Zr2AgGa (Pmm2)
functional: LDA+SOC
N(E) within ~0.2 eV of EF: 0.719 states/eV per atom
average Fermi velocity: 2.871 10⁵ m/s